Calculated properties

[r²SCAN ΔSCF on r²SCAN+rVV10 geometries] bare, unpassivated (-111) surface of the monoclinic polymorph of HfO₂, F atom (bonded to C, and to Hf of the surface) of intact adsorbed CF4, areal coverage of 0.76 per square nanometer (remark: its lab check passed, but had no case like this): F 1s binding energy (referenced to the vacuum level of the adsorbate-free surface, calibrated to one measured line) = 694.86 eV
[PBEsol ΔSCF on r²SCAN+rVV10 geometries] bare Si(100), with buckled dimers (p(2×2)), F atom (bonded to Si of the surface) of reacted SiF4 (split into F3Si (on Si) and F (on Si)), coverage 0.85 per nm² (remark: its lab check passed, but had no case like this; other products may be lower): F 1s binding energy (referenced to the vacuum level of the adsorbate-free surface, calibrated to one measured line) = 690.43 eV
[r²SCAN ΔSCF on r²SCAN+rVV10 geometries] bare Mo(110) slab, F atom (bonded to 3 Mo of the surface; one of 2 alike) of reacted MoF6 (split into F4Mo (on Mo) and 2 × F (on Mo)), areal coverage of 0.89 per square nanometer (remark: its lab check passed, but had no case like this; other products may be lower): BE(F 1s) relative to the Fermi edge with single-line experimental calibration = 684.65 eV
[RPBE ΔSCF on r²SCAN+rVV10 geometries] bare (110) face of NiAl, F atom (in F5W; bonded to W, and to Al of the surface; F-W 2.12 Å, F-surface Al 1.83 Å) of reacted WF6 (split into F5W (on Al and Ni) and F (on Al)), areal coverage of 1.08 per square nanometer (remark: its lab check passed, but had no case like this; other products may be lower): BE(F 1s) relative to the Fermi edge with single-line experimental calibration = 684.95 eV
[PBEsol ΔSCF on r²SCAN+rVV10 geometries] fluorinated anatase TiO2(101), with 5.2 terminal F and 5.2 bridging F per nm², surface F atom (bonded to Ti; level with the surface's top heavy atom; one of 6 alike) (remark: its lab check passed, but had no case like this): F 1s CEBE (vs. vacuum, calibrated to one measured line) = 691.04 eV
[PBEsol ΔSCF on r²SCAN+rVV10 geometries] amorphous Al₂O₃ with a surface OH density of 7.2 nm⁻², F atom (in F5Mo; bonded to Mo; one of 4 alike) of reacted MoF6 (split into F5MoO (with O from the slab, with no bond to the surface) and F (on Al)), areal coverage of 0.90 per square nanometer (remark: its lab check passed, but had no case like this; one small patch, and a learned potential made the glass; the surface is metastable, as it has a lower form; includes a rearrangement of the slab; other products may be lower): F 1s binding energy (referenced to the vacuum level of the adsorbate-free surface, calibrated to one measured line) = 690.45 eV
[r²SCAN ΔSCF on r²SCAN+rVV10 geometries] clean CoSi₂(111) surface with Si–Co–Si trilayer termination, F atom (bonded to Si of the surface) of reacted CF3 (split into CF2 (on Co and Si) and F (on Si)), areal coverage of 0.91 per square nanometer (remark: its lab check passed, but had no case like this; other products may be lower): BE(F 1s) relative to the Fermi edge with single-line experimental calibration = 684.54 eV
[r²SCAN ΔSCF on r²SCAN+rVV10 geometries] bare (100) face of TiN, F atom (bonded to Mo; 2.7 Å above the adsorbate-free surface's top heavy atom) of intact adsorbed MoF6, areal coverage of 0.86 per square nanometer (remark: its lab check passed, but had no case like this): BE(F 1s) relative to the Fermi edge with single-line experimental calibration = 683.29 eV